First-principles data

Al1 Ga1 In1 N3 (#9) by GGA-PBEsol → hole conductivity effective mass (directional harmonic mean) 0.430 m₀
O3 Si1 Zn1 (#44), ε_biax = +1.2% in the (100) plane by GGA-PBEsol → hole conductivity effective mass (directional harmonic mean) 0.963 m₀, elastic strain energy 3.306 meV per atom, mean in-plane stress (negative in compression) 5.345 GPa